Relaxed structures from a DFT study of these cases:
- the Ti-F pair (Ti on Mo's site and F off-centre on a vacant Mo site) in Mo (Im-3m); 108-site supercell
- Ti on Mo's site in Mo (Im-3m); 108-site supercell
- F off-centre on a vacant Mo site in Mo (Im-3m); 108-site supercell

They can include metastable forms, forms that only their symmetry keeps from distorting, and reference structures, such as a clean host or a free molecule. Many lattices were held, and may come from another functional. Learned potentials proposed many of the starting structures, and made any amorphous part.

A supercell with Ti in place of Mo and F in place of Mo (1 F, 106 Mo and 1 Ti atoms), relaxed in r2SCAN:
108
Lattice="0 -9.4647 -9.4647 9.4647 -9.4647 0 -9.4647 -9.4647 0" pbc="T T T"
Mo 3.164 -22.086 -9.462
Mo -6.309 -18.93 -9.463
Mo -0.005 -18.934 -9.46
Mo 3.155 -18.93 -9.458
Mo 6.312 -18.939 -9.462
Mo -6.308 -15.775 -9.461
Mo -3.153 -15.775 -9.463
Mo 0.004 -15.779 -9.461
Mo 3.159 -15.77 -9.46
Mo -3.152 -12.623 -9.457
Mo 0 -12.621 -9.463
Mo 0.001 -9.467 -9.461
F -3.019 -22.22 -8.393
Mo 1.566 -23.665 -7.887
Ti -1.595 -23.644 -7.928
Mo -4.782 -20.457 -7.899
Mo -1.549 -20.473 -7.925
Mo 1.589 -20.506 -7.885
Mo 4.732 -20.506 -7.885
Mo -7.887 -17.353 -7.898
Mo 1.577 -17.351 -7.895
Mo 4.732 -17.363 -7.885
Mo -4.733 -17.337 -7.886
Mo -1.578 -17.344 -7.886
Mo 7.891 -17.34 -7.887
Mo -4.733 -14.195 -7.886
Mo -1.578 -14.196 -7.887
Mo 1.57 -14.197 -7.886
Mo 4.698 -14.226 -7.925
Mo -1.579 -11.041 -7.886
Mo 1.562 -11.042 -7.886
Mo 0.007 -22.081 -6.312
Mo -6.301 -18.938 -6.328
Mo -3.155 -18.924 -6.317
Mo -0.007 -18.937 -6.321
Mo 3.152 -18.926 -6.297
Mo -6.31 -15.779 -6.299
Mo -3.152 -15.774 -6.307
Mo 0.008 -15.782 -6.3
Mo 3.162 -15.768 -6.321
Mo 6.307 -15.781 -6.312
Mo -6.306 -12.621 -6.307
Mo -3.153 -12.621 -6.296
Mo -0.001 -12.622 -6.307
Mo 3.15 -12.619 -6.317
Mo -3.153 -9.469 -6.307
Mo 0.004 -9.465 -6.299
Mo 0.006 -6.316 -6.307
Mo 6.295 -12.605 -6.214
Mo -1.58 -20.507 -4.736
Mo 1.576 -20.515 -4.736
Mo -4.734 -17.351 -4.731
Mo -1.584 -17.352 -4.734
Mo 1.58 -17.354 -4.731
Mo 4.74 -17.35 -4.736
Mo -7.884 -14.193 -4.73
Mo -4.732 -14.196 -4.731
Mo -1.578 -14.196 -4.734
Mo 1.577 -14.191 -4.734
Mo 4.733 -14.195 -4.736
Mo 7.89 -14.2 -4.749
Mo -4.732 -11.042 -4.73
Mo -1.579 -11.042 -4.731
Mo 1.576 -11.041 -4.731
Mo 4.734 -11.044 -4.733
Mo -1.582 -7.891 -4.73
Mo 1.566 -7.875 -4.744
Mo -3.151 -18.931 -3.155
Mo 0.012 -18.921 -3.16
Mo -3.154 -15.772 -3.157
Mo 3.147 -15.786 -3.16
Mo -6.306 -12.623 -3.151
Mo -0.003 -12.62 -3.157
Mo 3.156 -12.623 -3.155
Mo -3.152 -9.469 -3.151
Mo 3.146 -9.455 -3.162
Mo -3.153 -6.308 -3.154
Mo 0.008 -6.318 -3.156
Mo -0.001 -3.157 -3.154
Mo -6.299 -15.763 -3.141
Mo -0.011 -15.764 -3.149
Mo -3.152 -12.622 -3.112
Mo 6.308 -12.618 -3.137
Mo -6.295 -9.48 -3.139
Mo -0.011 -9.475 -3.141
Mo -1.573 -17.364 -1.584
Mo 1.573 -17.347 -1.577
Mo -4.73 -14.194 -1.568
Mo -1.572 -14.203 -1.574
Mo 1.589 -14.201 -1.584
Mo 4.732 -14.196 -1.582
Mo -7.895 -11.038 -1.581
Mo -4.729 -11.045 -1.563
Mo -1.58 -11.045 -1.568
Mo 1.583 -11.044 -1.577
Mo 4.73 -11.039 -1.58
Mo 7.886 -11.041 -1.582
Mo -4.737 -7.88 -1.581
Mo -1.577 -7.882 -1.581
Mo 1.579 -7.889 -1.584
Mo 4.734 -7.892 -1.577
Mo -1.576 -4.734 -1.579
Mo 1.573 -4.733 -1.581
Mo 0.001 -15.776 -0.008
Mo -6.311 -12.615 -0.014
Mo 0.042 -12.606 -0.041
Mo -3.16 -9.464 -0.014
Mo 6.296 -6.351 -0.041

A supercell with Ti in place of Mo and F in place of Mo (1 F, 106 Mo and 1 Ti atoms), relaxed in r2SCAN:
108
Lattice="0 -9.4647 -9.4647 9.4647 -9.4647 0 -9.4647 -9.4647 0" pbc="T T T"
Mo 3.153 -25.237 -9.463
F -4.207 -22.093 -9.456
Mo 3.147 -22.085 -9.464
Mo -6.303 -18.925 -9.462
Mo -3.132 -18.918 -9.462
Mo 3.152 -18.933 -9.46
Mo 6.309 -18.938 -9.463
Mo 0.001 -15.773 -9.463
Mo 3.074 -12.622 -9.462
Mo 0 -9.468 -9.463
Mo 1.558 -23.662 -7.887
Ti -1.616 -23.628 -7.921
Mo -4.696 -20.47 -7.856
Mo -1.585 -20.511 -7.883
Mo 1.579 -20.506 -7.888
Mo 4.73 -20.507 -7.89
Mo -7.886 -17.353 -7.892
Mo 1.576 -17.352 -7.894
Mo 4.728 -17.366 -7.886
Mo -4.736 -17.342 -7.887
Mo -1.575 -17.344 -7.886
Mo 7.892 -17.342 -7.885
Mo -4.737 -14.196 -7.889
Mo -1.576 -14.197 -7.887
Mo 1.583 -14.194 -7.89
Mo -1.575 -11.039 -7.887
Mo 1.584 -11.042 -7.889
Mo 4.769 -14.241 -7.843
Mo 0 -22.08 -6.309
Mo 3.153 -22.086 -6.312
Mo -6.298 -18.936 -6.317
Mo -3.16 -18.93 -6.313
Mo -0.015 -18.936 -6.32
Mo 3.144 -18.925 -6.302
Mo -6.315 -15.78 -6.304
Mo -3.157 -15.777 -6.307
Mo 0.007 -15.784 -6.3
Mo 3.165 -15.767 -6.317
Mo 6.302 -15.772 -6.312
Mo -3.156 -12.62 -6.311
Mo 0.001 -12.621 -6.311
Mo 3.159 -12.619 -6.305
Mo 6.311 -12.601 -6.269
Mo -3.157 -9.464 -6.308
Mo 0.006 -9.462 -6.3
Mo 0.001 -6.316 -6.304
Mo -1.574 -20.502 -4.721
Mo 1.573 -20.514 -4.737
Mo -4.73 -17.352 -4.732
Mo -1.575 -17.35 -4.734
Mo 1.578 -17.352 -4.732
Mo 4.743 -17.348 -4.737
Mo -7.886 -14.192 -4.732
Mo -4.736 -14.197 -4.742
Mo -1.575 -14.198 -4.741
Mo 1.576 -14.19 -4.733
Mo 4.728 -14.198 -4.719
Mo 7.892 -14.2 -4.743
Mo -4.737 -11.039 -4.744
Mo -1.575 -11.038 -4.74
Mo 1.578 -11.041 -4.73
Mo 4.733 -11.044 -4.725
Mo -1.575 -7.889 -4.731
Mo 1.568 -7.877 -4.742
Mo -3.154 -18.929 -3.156
Mo 0.008 -18.92 -3.164
Mo -3.16 -15.771 -3.154
Mo 3.144 -15.782 -3.159
Mo -6.303 -12.622 -3.159
Mo -3.132 -12.622 -3.167
Mo -0.003 -12.62 -3.157
Mo 3.152 -12.624 -3.151
Mo -3.157 -9.469 -3.151
Mo 3.145 -9.46 -3.159
Mo -3.157 -6.311 -3.155
Mo 0.006 -6.319 -3.158
Mo 0 -3.156 -3.151
Mo -6.298 -15.767 -3.148
Mo -0.015 -15.764 -3.148
Mo 6.309 -12.621 -3.147
Mo -6.295 -9.476 -3.144
Mo -0.016 -9.475 -3.144
Mo -1.574 -17.363 -1.583
Mo 1.573 -17.347 -1.57
Mo -4.696 -14.228 -1.614
Mo -1.585 -14.202 -1.573
Mo 1.579 -14.197 -1.579
Mo 4.73 -14.194 -1.577
Mo -7.884 -11.042 -1.578
Mo -4.7 -11.003 -1.617
Mo -1.596 -11.043 -1.576
Mo 1.572 -11.047 -1.573
Mo 4.728 -11.041 -1.578
Mo 7.887 -11.041 -1.579
Mo -4.737 -7.875 -1.58
Mo -1.575 -7.88 -1.582
Mo 1.578 -7.889 -1.579
Mo 4.733 -7.895 -1.576
Mo -1.575 -4.733 -1.581
Mo 1.584 -4.731 -1.578
Mo 0 -15.775 -0.004
Mo -0.015 -12.599 -0.02
Mo 6.302 -12.62 0.001
Mo -0.003 -9.463 0
Mo 6.311 -6.351 -0.019
Mo -3.156 -6.308 0.001
Mo 3.159 -6.314 0
Mo -0.016 -3.156 0.001

A supercell with Ti in place of Mo and F in place of Mo (1 F, 106 Mo and 1 Ti atoms), relaxed in r2SCAN:
108
Lattice="0 -9.4647 -9.4647 9.4647 -9.4647 0 -9.4647 -9.4647 0" pbc="T T T"
Mo 3.14 -25.236 -9.462
Mo 3.14 -22.087 -9.462
Mo 6.305 -22.085 -9.464
Mo -3.156 -18.925 -9.46
Mo 6.308 -18.934 -9.46
Mo -3.159 -15.773 -9.464
Mo -0.005 -15.773 -9.463
Mo -0.005 -12.621 -9.463
Ti -1.668 -23.662 -7.887
F 0.392 -23.662 -7.887
Mo -4.732 -20.507 -7.887
Mo -1.572 -20.509 -7.887
Mo 1.599 -20.497 -7.887
Mo 4.729 -20.51 -7.887
Mo -7.865 -17.362 -7.887
Mo -1.581 -17.35 -7.887
Mo 1.577 -17.351 -7.887
Mo 4.733 -17.352 -7.887
Mo -4.736 -17.349 -7.887
Mo 7.892 -17.349 -7.887
Mo -4.774 -14.197 -7.887
Mo -1.592 -14.197 -7.887
Mo 1.568 -14.197 -7.887
Mo 4.721 -14.197 -7.887
Mo -1.581 -11.044 -7.887
Mo 1.577 -11.043 -7.887
Mo 3.14 -22.087 -6.313
Mo 0.034 -22.032 -6.257
Mo -3.156 -18.925 -6.314
Mo -0.003 -18.917 -6.309
Mo 3.157 -18.922 -6.309
Mo -6.324 -15.772 -6.313
Mo -3.159 -15.773 -6.311
Mo -0.005 -15.773 -6.312
Mo 3.152 -15.775 -6.309
Mo 6.307 -15.781 -6.303
Mo -3.159 -12.621 -6.311
Mo -0.005 -12.621 -6.312
Mo 3.152 -12.619 -6.309
Mo 6.307 -12.613 -6.303
Mo -3.156 -9.47 -6.314
Mo -0.003 -9.477 -6.309
Mo 3.157 -9.472 -6.309
Mo 0.034 -6.362 -6.257
Mo -1.562 -20.513 -4.738
Mo 1.571 -20.514 -4.739
Mo -1.588 -17.358 -4.727
Mo 1.578 -17.355 -4.729
Mo 4.745 -17.356 -4.728
Mo -4.746 -17.345 -4.74
Mo -7.865 -14.197 -4.722
Mo -4.736 -14.197 -4.735
Mo -1.581 -14.197 -4.734
Mo 1.577 -14.197 -4.733
Mo 4.733 -14.197 -4.732
Mo 7.892 -14.197 -4.735
Mo -4.746 -11.049 -4.74
Mo -1.588 -11.037 -4.727
Mo 1.578 -11.039 -4.729
Mo 4.745 -11.038 -4.728
Mo -1.562 -7.881 -4.738
Mo 1.571 -7.88 -4.739
Mo 0.005 -18.929 -3.155
Mo -3.156 -15.77 -3.16
Mo -0.003 -15.775 -3.167
Mo 3.157 -15.775 -3.162
Mo -3.156 -12.624 -3.16
Mo -0.003 -12.619 -3.167
Mo 3.157 -12.619 -3.162
Mo 6.308 -12.624 -3.15
Mo -6.308 -9.465 -3.155
Mo -3.155 -9.465 -3.155
Mo 0.005 -9.465 -3.155
Mo 3.157 -9.465 -3.155
Mo 6.309 -9.465 -3.155
Mo -3.156 -6.305 -3.15
Mo -6.308 -12.619 -3.148
Mo -0.003 -6.31 -3.143
Mo 3.157 -6.311 -3.148
Mo -0.003 -3.154 -3.143
Mo -1.562 -17.346 -1.572
Mo 1.571 -17.345 -1.571
Mo -4.732 -14.197 -1.577
Mo -1.572 -14.197 -1.575
Mo 1.599 -14.197 -1.588
Mo 4.729 -14.197 -1.574
Mo -7.887 -11.039 -1.581
Mo -4.72 -11.038 -1.582
Mo -1.562 -11.048 -1.572
Mo 1.571 -11.049 -1.571
Mo 4.719 -11.049 -1.57
Mo 7.876 -11.037 -1.583
Mo -4.746 -7.88 -1.57
Mo -1.588 -7.893 -1.583
Mo 1.578 -7.89 -1.581
Mo 4.745 -7.891 -1.582
Mo -1.581 -4.732 -1.576
Mo 1.577 -4.732 -1.577
Mo 0.034 -15.827 -0.053
Mo 0.034 -12.567 -0.053
Mo -3.158 -12.613 -0.007
Mo -6.308 -9.472 -0.001
Mo -0.003 -9.452 -0.001
Mo 3.157 -9.457 -0.001
Mo 3.152 -6.311 -0.001
Mo 6.307 -6.317 -0.007
Mo 3.152 -3.154 -0.001
Mo -0.003 -0.012 -0.001

A supercell with Ti in place of Mo and F in place of Mo (1 F, 106 Mo and 1 Ti atoms), relaxed in r2SCAN:
108
Lattice="0 -9.4647 -9.4647 9.4647 -9.4647 0 -9.4647 -9.4647 0" pbc="T T T"
Mo 3.157 -22.087 -9.463
Mo -6.306 -15.776 -9.463
Mo -0.001 -15.774 -9.461
Mo 3.154 -15.769 -9.463
Mo 1.571 -23.665 -7.887
Ti -1.572 -23.65 -7.887
F -4.717 -21.541 -7.887
Mo -1.56 -20.488 -7.887
Mo 1.581 -20.508 -7.887
Mo 4.732 -20.514 -7.887
Mo -7.882 -17.357 -7.887
Mo -4.733 -17.394 -7.887
Mo -1.581 -17.354 -7.887
Mo 1.58 -17.352 -7.887
Mo 4.731 -17.367 -7.887
Mo 7.886 -17.343 -7.887
Mo 4.741 -14.275 -7.887
Mo -4.732 -14.209 -7.887
Mo -1.579 -14.201 -7.887
Mo 1.575 -14.191 -7.887
Mo -1.58 -11.044 -7.887
Mo 1.565 -11.021 -7.887
Mo 0.015 -22.079 -6.301
Mo -3.132 -22.04 -6.283
Mo -3.154 -18.935 -6.309
Mo 0.008 -18.923 -6.308
Mo 3.154 -18.928 -6.31
Mo -6.306 -15.776 -6.312
Mo -3.155 -15.775 -6.311
Mo -0.001 -15.774 -6.314
Mo 3.154 -15.769 -6.311
Mo 6.302 -15.777 -6.304
Mo -6.307 -12.622 -6.311
Mo -3.156 -12.622 -6.309
Mo -0.009 -12.622 -6.309
Mo 3.114 -12.588 -6.276
Mo -3.153 -9.465 -6.309
Mo -0.008 -9.464 -6.308
Mo 3.153 -9.476 -6.31
Mo 0.009 -6.318 -6.305
Mo -1.583 -20.512 -4.738
Mo 1.571 -20.516 -4.735
Mo -4.734 -17.357 -4.734
Mo -1.588 -17.367 -4.742
Mo 1.57 -17.348 -4.721
Mo 4.738 -17.347 -4.738
Mo -7.891 -14.21 -4.726
Mo -4.732 -14.201 -4.733
Mo -1.571 -14.21 -4.727
Mo 1.586 -14.185 -4.739
Mo 4.732 -14.189 -4.73
Mo 7.882 -14.188 -4.745
Mo -4.734 -11.042 -4.732
Mo -1.576 -11.046 -4.729
Mo 1.583 -11.044 -4.734
Mo 4.737 -11.023 -4.722
Mo -1.568 -7.884 -4.722
Mo 1.584 -7.898 -4.749
Mo -0.001 -22.077 -3.154
Mo -0.001 -18.925 -3.155
Mo 3.153 -18.926 -3.162
Mo -6.306 -15.773 -3.156
Mo -3.159 -15.773 -3.157
Mo -0.001 -15.773 -3.156
Mo 3.159 -15.773 -3.154
Mo 6.306 -15.773 -3.153
Mo -6.31 -12.623 -3.163
Mo -3.153 -12.622 -3.159
Mo -0.001 -12.613 -3.156
Mo 6.312 -12.622 -3.15
Mo -3.15 -9.461 -3.162
Mo -0.001 -9.46 -3.155
Mo -0.001 -6.308 -3.153
Mo 3.155 -12.623 -3.146
Mo 3.153 -9.462 -3.147
Mo 6.314 -9.461 -3.148
Mo 1.584 -17.362 -1.561
Mo -1.568 -17.349 -1.588
Mo -4.733 -14.189 -1.58
Mo -1.583 -14.188 -1.564
Mo 1.574 -14.21 -1.584
Mo 4.732 -14.201 -1.577
Mo 1.571 -11.051 -1.574
Mo -7.882 -11.044 -1.575
Mo -4.728 -11.023 -1.587
Mo -1.583 -11.047 -1.572
Mo 4.73 -11.042 -1.577
Mo 7.889 -11.046 -1.581
Mo -4.734 -7.892 -1.576
Mo -1.588 -7.902 -1.568
Mo 1.57 -7.883 -1.589
Mo 4.738 -7.882 -1.572
Mo -1.571 -4.745 -1.583
Mo 1.586 -4.72 -1.57
Mo 0.009 -15.783 -0.005
Mo -6.351 -12.588 -0.034
Mo -3.132 -12.575 -0.026
Mo 0.015 -12.614 -0.009
Mo -6.311 -9.476 0
Mo -3.154 -9.47 0
Mo 0.008 -9.458 -0.002
Mo 3.154 -9.463 0
Mo 6.312 -9.465 0
Mo 9.456 -9.464 -0.002
Mo -3.155 -6.311 0.001
Mo 6.302 -6.312 -0.006
Mo -3.156 -3.157 0
Mo -0.009 -3.157 0
